Computed values

Within r2SCAN meta-GGA, orthorhombic ZrRhPtAu in Pmmm, No. 47 is found to have a C44 of 113 GPa, a C55 of 120 GPa and a C66 of 118 GPa.

hexagonal Mg2RhGe in P6_3/mmc, No. 194 was studied in r2SCAN meta-GGA, where its C11 equals 211 GPa, its C12 equals 103 GPa, its C13 equals 42.9 GPa, its C33 equals 123 GPa and its C44 equals 58.6 GPa.

cubic Ba2DyBiO6 in Fm-3m, No. 225 was studied in r2SCAN meta-GGA, where its C11 equals 263 GPa, its C12 equals 65.1 GPa and its C44 equals 65.3 GPa.

Ni4Ir3 in I4/mmm was studied in r2SCAN meta-GGA, where its C11 equals 468 GPa, its C12 equals 161 GPa, its C13 equals 198 GPa, its C33 equals 305 GPa, its C44 equals 178 GPa and its C66 equals 131 GPa.

Within r2SCAN meta-GGA, rhombohedral HfNbC2 in R-3m, No. 166 is found to have a C11 of 551 GPa, a C12 of 134 GPa, a C13 of 156 GPa, a C33 of 528 GPa, a C44 of 223 GPa and a C14 of 26.8 GPa.

Within r2SCAN meta-GGA, hexagonal Sc8Te in P-62m, No. 189 is found to have a C11 of 114 GPa, a C12 of 36.0 GPa, a C13 of 31.9 GPa, a C33 of 117 GPa and a C44 of 48.8 GPa.

tetragonal thorium nitride iodide in P4/nmm, No. 129 was studied in r2SCAN+rVV10, where its C11 equals 146 GPa, its C12 equals 37.0 GPa, its C13 equals 16.7 GPa, its C33 equals 27.8 GPa, its C44 equals 15.7 GPa and its C66 equals 67.4 GPa.

Within r2SCAN meta-GGA, orthorhombic Zr3Pt3ZnIn2 in Amm2, No. 38 is found to have a C44 of 73.4 GPa, a C55 of 77.5 GPa and a C66 of 72.1 GPa.